Simulation summary

tetragonal ordered Sc<sub>0.2</sub>In<sub>0.8</sub>N (space group I4/m) by MACE-MPA-0 (machine-learned potential) (remark: without LO-TO splitting) -> highest phonon wavenumber at q = 0 (without LO–TO splitting) 462 cm^-1
tetragonal Ti<sub>4</sub>MoIr<sub>3</sub> (space group I4/mmm), (100) face, slab thickness = 4.4 Å by r2SCAN -> γ<sub>surf</sub> 2.32 J/m^2